Calculated properties

We ran DFT (LDA) on AsPSTe2 (C2/m, #12) (remark: doubtful: the cell and its end members may not have kept one structure) and found that its enthalpy of mixing ΔH_mix from the R-3m end members Te2As2S and Te2P2S is 9.079 meV/atom. When a thin film exposing the (001) face of europium orthovanadate (EuVO4) (about 11 Å thick, with Se for the outermost O) is calculated with DFT-HSE06 (remark: doubtful: the run may have ended in a false, metastable or unconverged electronic or spin state), the calculated E_gap is 0.00 eV. When a (110) slab of rutile molybdenum dioxide (P4_2/mnm, #136) (9.8 Å film) is calculated with DFT-PBEsol (remark: doubtful), the specific surface energy is 0.98 J m-2. When a neutral S vacancy (site 2 of 5) in Cd4Zn2S5Te (P3m1) (36-atom cell) is calculated with DSH, the calculated largest Eg near the Fermi energy is 1.589 eV and the calculated HOMO-LUMO energy gap ΔEHL is 1.589 eV. We ran MS0 on a (0001) film of Pt2Cu (about 13 Å thick, with Au for the outermost Pt) and found that its N(E) within ~0.2 eV of EF is 0.608 states/eV per atom. We ran DFT-HSE06 on Al3Hf2Ti2 (Cmmm, #65) and found that its N(E) within ~0.4 eV of EF is 0.405 states/eV per atom. When a (010) slab of As4Ba3Mg2 (C2/m, #12) (4.5 Å film) is calculated with DFT-HSE06, the calculated lowest direct band-gap energy E_dir is 1.026 eV. When a (100) slab of AuCuInPt (I-4m2, #119) (9.9 Å film) is calculated with TASK (remark: doubtful), the N(E) within ~0.2 eV of EF is 0.336 states/eV per atom. We ran HSE12 on a sheet of PtSSe (C2/m) (2 layers) and found that its calculated E_gap is 1.65 eV. We ran DFT-PBEsol on a (100) slab of BaGe2Mn2 (I4/mmm, #139) (6.0 Å film) and found that its total magnetic moment per atom is 0.86 Bohr magnetons per atom. When a neutral v_At center in a sheet of AtLaO (24-atom cell) is calculated with DFT-HSE06 (remark: doubtful), the E_vac − E_CBM is 2.85 eV. We ran DFT-PBEsol on CdHg4MgSe4Te6Zn4 (P1, #1) and found that its atomic volume is 29.2 Å^3/atom.